First-principles data

Task: estimate the r2SCAN result for a neutral As-on-P antisite defect (AsP) (site 1 of 6) in Ga3Al5P6As2 [Pm] (32-site supercell).
Answer: mean outward shift of the defect site's first shell of neighbours 0.059 Å and largest shift of a host atom 0.064 Å

Q: What does r2SCAN give for a neutral Te vacancy (5-fold site) in Ca6LaTe8 [I4/mmm] (30-atom cell)?
A: The mean outward shift of the defect site's first shell of neighbours is 0.223 Å and the largest shift of a host atom is 0.293 Å.

Q: What does r2SCAN give for a neutral Ge vacancy (next to 2 Ge and 2 Si) in Sn5Ge4Si3 [Cm] (36-atom cell)?
A: The mean outward shift of the defect site's first shell of neighbours is -0.631 Å and the largest shift of a host atom is 2.426 Å.

Q: What does r2SCAN give for a neutral Cr monovacancy (v_Cr) (next to 8 Cr) in VCr3 [P4/mmm] (32-site supercell)?
A: The mean outward shift of the defect site's first shell of neighbours is -0.027 Å and the largest shift of a host atom is 0.028 Å.

Task: estimate the r2SCAN result for a neutral Cd monovacancy (VCd) in MgCd2Se3 [Imm2] (30-site supercell).
Answer: mean outward shift of the defect site's first shell of neighbours -0.107 Å and largest shift of a host atom 0.197 Å

Q: What does r2SCAN give for a neutral Mg monovacancy (VMg) in RbMgH2F [P4/mmm] (40-site supercell)?
A: The mean outward shift of the defect site's first shell of neighbours is 0.244 Å and the largest shift of a host atom is 0.280 Å.

Q: What does r2SCAN give for a neutral Ge monovacancy (VGe) in Mg3Rh3Ge [R-3m] (28-site supercell)?
A: The mean outward shift of the defect site's first shell of neighbours is 0.141 Å and the largest shift of a host atom is 0.142 Å.

Task: estimate the r2SCAN result for a neutral Mg monovacancy (VMg) in MgScCo4B4 [P4/mmm] (40-site supercell).
Answer: mean outward shift of the defect site's first shell of neighbours -0.022 Å and largest shift of a host atom 0.047 Å

Task: estimate the r2SCAN result for a neutral Ni-on-Co antisite defect (NiCo) in Fe5Co2Ni [I4/mmm] (32-site supercell).
Answer: mean outward shift of the defect site's first shell of neighbours 0.011 Å and largest shift of a host atom 0.018 Å

Task: estimate the r2SCAN result for a neutral Au monovacancy (VAu) in NbAuAl [P63/mmc] (36-site supercell).
Answer: mean outward shift of the defect site's first shell of neighbours -0.193 Å and largest shift of a host atom 0.195 Å

Task: estimate the r2SCAN result for a neutral H monovacancy (VH) in H4MnO2Cl2 [C2/m] (36-site supercell) (remark: not the ground state).
Answer: mean outward shift of the defect site's first shell of neighbours 0.113 Å and largest shift of a host atom 0.420 Å

Task: estimate the r2SCAN result for a neutral P vacancy (next to 2 Al and 2 In) in In2Al3P2As3 [Cm] (30-atom cell).
Answer: mean outward shift of the defect site's first shell of neighbours -0.165 Å and largest shift of a host atom 0.468 Å

Q: What does r2SCAN give for a neutral Sc-on-Cu antisite defect (ScCu) in Sc4ZrCu [P4/mmm] (24-site supercell)?
A: The mean outward shift of the defect site's first shell of neighbours is 0.164 Å and the largest shift of a host atom is 0.169 Å.

Q: What does r2SCAN give for a neutral Zn monovacancy (VZn) (next to 6 Al and 3 Mg) in MgZnAl [P31m] (27-site supercell)?
A: The mean outward shift of the defect site's first shell of neighbours is -0.069 Å and the largest shift of a host atom is 0.093 Å.

Q: What does r2SCAN give for a neutral Ag vacancy (site 1 of 3) in MgPd6Ag5 [C2/m] (36-atom cell)?
A: The mean outward shift of the defect site's first shell of neighbours is -0.037 Å and the largest shift of a host atom is 0.057 Å.

Task: estimate the r2SCAN+D3(BJ) result for a neutral Se monovacancy (VSe) (site 1 of 3) in HfPt2S3Se3 [P3m1] (36-site supercell).
Answer: mean outward shift of the defect site's first shell of neighbours -0.001 Å and largest shift of a host atom 0.086 Å

Task: estimate the r2SCAN+D3(BJ) result for a neutral Se monovacancy (VSe) (site 1 of 6) in SnGeSSe3 [P3m1] (36-site supercell).
Answer: mean outward shift of the defect site's first shell of neighbours 0.015 Å and largest shift of a host atom 0.638 Å

Q: What does r2SCAN give for a neutral Ti monovacancy (VTi) (next to 2 C and 4 N) in Ti2NbC2N [I4mm] (30-site supercell)?
A: The mean outward shift of the defect site's first shell of neighbours is 0.111 Å and the largest shift of a host atom is 0.133 Å.

Task: estimate the r2SCAN result for a neutral Co-on-Ni antisite defect (CoNi) in MgCoNi2C [P4/mmm] (30-site supercell).
Answer: mean outward shift of the defect site's first shell of neighbours -0.013 Å and largest shift of a host atom 0.026 Å

Task: estimate the HSE06 result for a neutral Cd-on-Hg antisite defect (CdHg) (site 1 of 3) in MgCdHg6S8 [P-42m] (32-site supercell).
Answer: mean outward shift of the defect site's first shell of neighbours -0.014 Å and largest shift of a host atom 0.014 Å

Q: What does r2SCAN give for a neutral O monovacancy (VO) (next to 1 Al, 2 Ga and 1 Zn) in Zn2Ga3AlO8 [R-3m] (28-site supercell)?
A: The mean outward shift of the defect site's first shell of neighbours is -0.084 Å and the largest shift of a host atom is 0.335 Å.

Task: estimate the r2SCAN result for a neutral Y monovacancy (VY) in Y2PdGa7 [P-4m2] (30-site supercell).
Answer: mean outward shift of the defect site's first shell of neighbours -0.007 Å and largest shift of a host atom 0.118 Å

Task: estimate the r2SCAN result for a neutral Sr monovacancy (VSr) in Sr2YAsO6 [R-3] (30-site supercell).
Answer: mean outward shift of the defect site's first shell of neighbours 0.044 Å and largest shift of a host atom 0.116 Å

Task: estimate the r2SCAN result for a neutral Si-on-Mn antisite defect (SiMn) in LaYMn4Si4 [P4/mmm] (30-site supercell).
Answer: mean outward shift of the defect site's first shell of neighbours 0.084 Å and largest shift of a host atom 0.098 Å

Task: estimate the r2SCAN result for a neutral Al monovacancy (VAl) in Sc3Zn9Al2 [C2/m] (28-site supercell).
Answer: mean outward shift of the defect site's first shell of neighbours -0.073 Å and largest shift of a host atom 0.381 Å

Task: estimate the PBEsol result for a neutral Ag monovacancy (VAg) in CsRbAgSb [P21/m] (32-site supercell).
Answer: mean outward shift of the defect site's first shell of neighbours 0.047 Å and largest shift of a host atom 0.204 Å

Task: estimate the r2SCAN result for a neutral Ga vacancy (site 1 of 4) in In3Ga5P2As6 [C2] (32-atom cell).
Answer: mean outward shift of the defect site's first shell of neighbours -0.013 Å and largest shift of a host atom 0.149 Å

Task: estimate the r2SCAN result for a neutral Sn monovacancy (VSn) in PdCuSn4 [Fmmm] (24-site supercell).
Answer: mean outward shift of the defect site's first shell of neighbours -0.067 Å and largest shift of a host atom 0.507 Å

Q: What does PBEsol give for a neutral In monovacancy (VIn) (site 4 of 7) in In7AlPAs7 [Pmm2] (32-site supercell)?
A: The mean outward shift of the defect site's first shell of neighbours is -0.391 Å and the largest shift of a host atom is 0.499 Å.

Q: What does r2SCAN give for a neutral Al-on-As antisite defect (AlAs) (next to 4 Al) in InAl4P2As3 [I-4m2] (30-site supercell)?
A: The mean outward shift of the defect site's first shell of neighbours is 0.110 Å and the largest shift of a host atom is 0.148 Å.

Q: What does r2SCAN give for a neutral Ni-on-Bi antisite defect (NiBi) in Ni2In2Bi [P3m1] (30-site supercell)?
A: The mean outward shift of the defect site's first shell of neighbours is -0.199 Å and the largest shift of a host atom is 0.654 Å.

Task: estimate the r2SCAN result for a neutral Nb monovacancy (VNb) in Ba2FeNbO6 [Fm-3m] (40-site supercell) (remark: not the ground state).
Answer: mean outward shift of the defect site's first shell of neighbours 0.307 Å and largest shift of a host atom 0.307 Å